Calculated properties

When Ni3Sn4 (C2/m) is measured, the shear modulus is 45 GPa and the Young's modulus is 133.3 GPa (monoclinic).
Task: estimate the r²SCAN result for Ni3Sn4 [C2/m].
Answer: elastic shear modulus 55 GPa and Young modulus 143 GPa